DFT results

amorphous InGaZnO4 of low density (5.24 g/cm³), In atom (bonded to 5 O; 3.01 Å from the defect) at interstitial H (charge +1; as a hydroxyl; nearest metals Ga at 2.5 Å, Zn at 2.7 Å, In at 2.9 Å, Ga at 3.0 Å and In at 3.0 Å)
functional: LAK on r²SCAN geometries
remark: such values missed their lab check, which had only other elements; a learned potential made the glass
indium-115 quadrupolar coupling C_Q: -158 MHz

a-SiO2 (4.1 OH/nm²), reaction O-H* + AlMe2(OiPr) → O-AlMe(OiPr)* + CH4 (AlMe2(OiPr) = isopropoxodimethylaluminium) at a full inhibitor layer of acetic acid (bound by AcOH + OH* → C2H3O2* + H2O; 3.4 per nm²), less one molecule per cell,, 1.45 nm² supercell, gas pressure 10 Pa
functional: transition-state theory on optB88-vdW//r²SCAN+rVV10
remark: not checked against measurements; one patch of a glass that a learned potential made; the slab has a lower form; with estimated vibrations
log10 of the rate constant from the adsorbed state in s⁻¹ at 250 °C: 6.0

TiSi2(001)/C/TiSi2(001) sandwich structure (C54 TiSi2, 11.9 C atoms per nm²), stacking order from bottom to top, parallel close-packed directions, axes chosen so that a < b < c
functional: r²SCAN + Landauer transport
remark: this method missed its lab check on sharp joins of pure metals; an idealized interface; a lower structure may exist
Sharvin-corrected specific resistance: 2.49 fΩ m²
mean electron reflection probability: 57.3 %
area-normalised Landauer conductance, G/A: 0.2300 ×10¹⁵ S/m²

isolated neutral K–Kr atom pair, energies in the center-of-mass system, collision at zero impact parameter, lowest state found
functional: scalar-relativistic PBE0
remark: not checked against measurements
distance of closest approach r_0 at E = 1000 eV: 0.542 Å
distance of closest approach r_0 at E = 3000 eV: 0.3692 Å

gas-phase dissociation MgHEt⁺ → MgH + C2H5⁺
functional: ωB97M-V//ωB97X-D3(BJ)
remark: not checked against measurements
ΔE_diss(0 K): 2.46 eV

t-phase Hf0.5Zr0.5O2 (space group P42/nmc) with 6.25 cation% Ge, coherent with the (001) plane of the polar phase at +1% biaxial strain, in its own most stable orientation, one SQS supercell (Hf15Zr15Ge2O64)
functional: LDA
remark: not checked against measurements; the tetragonal cell is distorted, and is tetragonal only on average
shortest axis of the pseudocubic unit cell: 4.991 Å
pseudocubic lattice parameter b_pc, with a_pc ≤ b_pc ≤ c_pc: 5.027 Å
longest pseudocubic axis: 5.266 Å

monoclinic (P21/c) HfO2 with Sn on 3.12% of the cation sites and uncompensated vacancies on 3.12% of the O sites, stress-free, one quasi-random Hf31SnO62 cell
functional: r²SCAN+rVV10
effective CN of Sn: 2.3
average length of bonds to Sn: 2.297 Å
effective CN of Hf: 6.6
average length of bonds to Hf: 2.122 Å
effective CN of O: 3.4
average length of bonds to O: 2.124 Å

oxygen vacancy with incorporated sulfur near the interface between amorphous Al2O3 and the amorphous InGaZnO4 beneath it, 5.1 Å deep in a-Al2O3, measured from interface 1
functional: r2SCAN
remark: one site in one model; includes a wider rearrangement of the stack; the same calculation in HSE06 missed its lab check
thermodynamic charge-state transition energy (+4/+2) measured from the valence band top of amorphous InGaZnO4: 0.64 eV

thermal AB-cycle ALD of RhAl (A = Rh(CH2CHCH2)3, B = Al(C2H5)3) on Al/Rh-terminated RhAl(110), doses: 10 Pa for 2 s then 100 Pa for 10 s, with 5 s purges
functional: a mean-field microkinetic model on optB88-vdW//rev-vdW-DF2 (worse than guessing on published processes)
remark: this model missed its lab check; the model has no sink for the precursor's carbon, so any that stays limits growth; no growth of RhAl, with solid C favoured; that may be false, as this functional puts deposition too far uphill
net GPC (Al, 100 °C): 0.00 atoms/nm²
net GPC (Rh, 100 °C): 0.00 atoms/nm²
net GPC (Al, 200 °C): 0.00 atoms/nm²
net GPC (Rh, 200 °C): 0.00 atoms/nm²

the reaction CH2N* → HCN* + H* on Si-terminated IrSi(011) (axes b < a < c)
functional: RPBE//rev-vdW-DF2
remark: not checked against measurements
reaction energy with each species adsorbed separately: 0.29 eV

wurtzite Al0.75Sc0.25N with Mg on 4.17% of the cation sites and O on 4.17% of the anion sites, no applied stress, one SQS realization with cell contents Al34Sc12Mg2N46O2
functional: HSE06
remark: the same calculation in r2SCAN+rVV10 missed its lab check
high-frequency dielectric constant perpendicular to the c axis: 4.55
out-of-plane optical dielectric constant (parallel to c): 4.72

gas-phase H + Ti(CH3)Cl3 abstraction product complex before dissociation into Ti(CH3)Cl2 and HCl, multiplicity = 2
functional: r²SCAN-D4//ωB97X-D3(BJ)
remark: not checked against measurements
enthalpy at 298 K with respect to the infinitely separated reactants: -25.4 kJ/mol